DFT results

cassiterite (SnO2), pair made of Ga substituting for Sn and interstitial H, charge +1, spin 1/2, about C1 symmetry, nucleus: Sn with 6 O at 2.03 to 2.22 Å, 4.9 Å from the atom with the most spin by r2SCAN on HSE06 geometries (remark: the isotropic part lacks core polarization) -> Fermi contact term of the ¹¹⁹Sn hyperfine interaction 18.4 MHz, ¹¹⁹Sn dipolar hyperfine coupling T (A∥ = a_iso + 2T) -0.52 MHz